When Ag6Si2O7 (P2/c) is calculated with HSE06 (remark: doubtful: the cell may not be fully relaxed), the optical transition energy (median) is 7.256 eV.